Computed values

Task: estimate the DFT-r2SCAN result for the recoil ejection of MoS from the surface of initially bare Mo(110), then modified (added S: 1.2 per nm²) (kick along the outward normal to the group MoS as a whole with ligands that it shared with its neighbours, which has 10 Mo-Mo and 3 S-Mo bonds to the surface and whose Mo lies 1.66 Å below the highest atom, 0.84 nm² cell at 0 K).
Answer: mean length of its Mo-Mo bonds to the surface (before the kick) 2.89 Å, mean length of its S-Mo bonds to the surface (before the kick) 2.52 Å, Mo-S bond length within the group (before the kick) 2.75 Å, total Bader charge of the group (before the kick) -0.71 e, Bader charge of the kicked Mo (before the kick) 0.12 e and mean Bader charge of the Mo bonded to it (before the kick) 0.04 e